Computed values

Calculations on CaO4SiSr(130) (Pnma, orthorhombic) with DFT (r2SCAN) yield a surface formation energy of 1.1 J/m². With DFT (r2SCAN), we obtain for the (0001) surface of LiTaN2 (R-3m) a surface formation energy of 0.9 J/m². With r²SCAN+rVV10, we obtain for Cu3La(02-21) (R-3m, rhombohedral) a surface formation energy of 1.3 J/m². With r²SCAN+rVV10, we obtain for Ca2O5Sc2(0001) (R-3m, rhombohedral) a surface formation energy of 0.9 J/m². With DFT (r2SCAN), we obtain for PtTl2(11-21) (P63/mmc, hexagonal) (remark: perhaps lowered by a distortion) a surface formation energy of 0.2 J/m². With DFT (r2SCAN), we obtain for CN4Nb4W(015) (Amm2, orthorhombic) a surface formation energy of 3.0 J/m². Calculations on GaHf(101) (Cmcm, orthorhombic) with DFT-PBEsol yield a surface formation energy of 1.9 J/m². With DFT (r2SCAN), we obtain for Co3MnTa2(02-21) (R-3m, rhombohedral) a surface formation energy of 2.9 J/m². Calculations on HgK3Pd8(10-10) (P3m1, trigonal) (different surface termination) with DFT (r2SCAN) yield a surface formation energy of 0.7 J/m². With DFT (r2SCAN), we obtain for HoOsRe3Sc(10-10) (P63mc, hexagonal) a surface formation energy of 2.4 J/m². Calculations on the (101) surface of HgBeSiO4 (I-4) with DFT (r2SCAN) (remark: may be polar) yield a surface formation energy of 1.2 J/m². Calculations on AgAl16Ga7In8O48(101) (P1, triclinic) with DFT (r2SCAN) yield a surface formation energy of 0.6 J/m². With DFT (r2SCAN), we obtain for B2Rh5Sc3(110) (P4/mbm, tetragonal) a surface formation energy of 2.2 J/m². With DFT (r2SCAN), we obtain for CdMgP2Sr(101) (P21/m, monoclinic) a surface formation energy of 0.8 J/m². With DFT (r2SCAN), we obtain for Er4Mg3Si2(110) (Cmmm, orthorhombic) a surface formation energy of 1.1 J/m². With DFT (r2SCAN), we obtain for the (221) surface of Fe3Co5 (Cmmm) a surface formation energy of 2.5 J/m².